{"formula": "an isolated pair of neutral Li and Ar atoms", "case": "lowest electronic state found, relative to the separate atoms", "xc": "scalar-relativistic r2SCAN", "remark": "not checked against measurements", "interaction energy (0.05 Å apart) [eV]": 11049.1, "interaction energy (0.07 Å apart) [eV]": 7056.4, "interaction energy (0.1 Å apart) [eV]": 4207.7, "interaction energy (0.125 Å apart) [eV]": 2972.7, "interaction energy (0.15 Å apart) [eV]": 2211.2, "interaction energy (0.2 Å apart) [eV]": 1360.4}